Calculated properties

| compound | symmetry | method | AFQMC cohesive energy density [eV/Å³] |
|---|---|---|---|
| rhombohedral ZnAlPSe | R3m, rhombohedral | derived from r2SCAN and from AFQMC on cohesion (with the RPA's size correction) | 0.1672 |
| tetragonal LiZnPS4 (lithium zinc thiophosphate) | I-4, tetragonal | derived from r2SCAN and from AFQMC on cohesion (with the RPA's size correction) | 0.1622 |
| thortveitite-type magnesium pyroarsenate | - | derived from r2SCAN and from AFQMC on cohesion (with the RPA's size correction) | 0.3986 |
| tetragonal BeZnSi2P4 | I-4, tetragonal | derived from r2SCAN and from AFQMC on cohesion (with the RPA's size correction) | 0.2239 |